r²SCAN predicts that the FeCoAl2(111) surface in P4/mmm, no. 123 has a surface energy per unit area of 2.1 J/m².

r2SCAN+rVV10 gives NaPd2Se3 in P-3m1, no. 164 an E_form of -0.6 eV per atom.

r²SCAN gives SrTiV2O8 in C2/m, no. 12 a shallow-donor binding energy in the hydrogenic effective-mass approximation of 102.7 meV, an effective Bohr radius of a hydrogenic donor of 3.8 Å and a static permittivity εs in the screened Coulomb potential of a point charge of 19.9.

the study of a defect (r2SCAN+rVV10, against HSE06's band edges) gives interstitial Fe in Zn3TeSe2 in Cc a defect formation energy (DFE) with EF at the center of the band gap, under defect-favoring growth conditions of 2.35 eV and a midgap interstitial formation energy E_form relative to the elemental phase of 2.35 eV.

GGA-PBEsol gives LiSrHf7O16 in P1, no. 1 (remark: the magnetic order is undecided) a maximum local moment m_max of 0.12 μB, a saturation magnetization of 0.03 T, an absolute spin polarisation at the Fermi level of 51 % and an E(lowest non-FM order) − E(FM) of 1 meV per magnetic atom.

r2SCAN+rVV10 predicts that Fe5Ni7 in C2/m has a theoretical energy gap of 0.0 eV.

r2SCAN+rVV10 gives the (0001) surface of Zn3Cr3O8 in R-3m an electron work function of 4.0 eV.

r2SCAN+rVV10 gives La6Sn3O2 in I4/mmm, no. 139 a magnetic moment of 0.0 μB per atom.

r2SCAN+rVV10 predicts that Nd2RhGe3 in Pmm2, no. 25 has a B0 of 94 GPa.

r²SCAN predicts that Mn3Al9Sn in P6_3/mmc, no. 194 has a crystal density of 4.31 g/cm³, an E_compound − E_competing phases of 137 meV/atom, a cohesive energy per atom of 3.55 eV per atom and a total density of states (TDOS) at EF of 0.47 per eV per atom.

r²SCAN gives the (102) surface of MnPd3 in P4/mmm a r²SCAN ΔE_ads(H) of -0.65 eV, a r²SCAN ΔE_ads(O) of 0.11 eV and a hydrogen adsorption energy minus oxygen adsorption energy with the r2SCAN meta-GGA functional of -0.76 eV.

r2SCAN+rVV10 predicts that empressite (AgTe) has a theoretical energy gap of 0.5 eV. Experimentally, it has a band gap of 0.73 eV (orthorhombic).

r2SCAN+rVV10 gives CsBiCdTe3 in Cmcm an E_form of -0.7 eV per atom.

r²SCAN gives Zr3Fe2Si3 in Cmcm, no. 63 a surface energy for the energetically favored orientation and termination of 1.81 J/m².

r²SCAN predicts that LiSmCu2P2 in P-3m1 (remark: 4f moments left out) has a magnetic moment of 0.0 μB per atom.

r2SCANh gives Mg16TiSn7Ge8P32 in I-4, no. 82 a theoretical electronic band gap Eg with SOC included of 1.82 eV, a crystal density of 3.17 g/cm³ and an E_compound − E_competing phases of 29 meV/atom.